* Be₂PCl (213) surface in I4̄2d, #122: r2SCAN meta-GGA (remark: may be polar) E_surf 0.63 J m-2
* Li₂PdSn (210) surface in F4̄3m, #216: r2SCAN meta-GGA E_surf 0.99 J m-2
* Zn₂AuGaTe₄ (001) surface in I4̄2m, #121: r2SCAN meta-GGA E_surf 0.38 J m-2
* ZrSnS (101) surface in P4/nmm, #129: r2SCAN+rVV10 E_surf 0.56 J m-2
* ScTiN₂ (100) surface in I4₁/amd, #141: DFT (PBEsol) E_surf 1.40 J m-2
* In₃AsS₃ (310) surface in Cm, #8: r2SCAN+rVV10 E_surf 0.60 J m-2
* BaSr₃In₆Ga₂Ge₁₅ (022̄1) surface in R3, #146: r2SCAN meta-GGA (remark: may be polar) E_surf 0.72 J m-2
* SiPF₇ (101̄) surface in P1, #1: r2SCAN+rVV10 E_surf 0.11 J m-2
* LuNiC₂ (100) surface in Amm2, #38, treated as non-magnetic: r2SCAN meta-GGA E_surf 1.96 J m-2
* Sn₄Ge₄SeS₇ (110) surface in P2₁, #4: r2SCAN+rVV10 E_surf 0.43 J m-2
* 2H-SiC in P63mc, (11-20) surface: r2SCAN meta-GGA E_surf 2.86 J m-2 [measured: SiC (hexagonal, P63mc): mean surface energy 3 J/m²]
* Sc4Ti3O12 in P-1, (010) surface: r2SCAN meta-GGA E_surf 1.09 J m-2
* Cu3GaS4 in I-42m, (111) surface: r2SCAN meta-GGA E_surf 0.63 J m-2
* LaPt₄Cu (213̄1) surface in P6̄m2, #187: r2SCAN meta-GGA E_surf 1.64 J m-2
* Cs₂Rb₃KTa₂O₈ (112̄0) surface in R3, #146: r2SCAN meta-GGA (remark: perhaps lowered by a distortion) E_surf 0.23 J m-2
* LiMoOCl₂F₃ (021) surface in C2/m, #12: r2SCAN+rVV10 E_surf 0.13 J m-2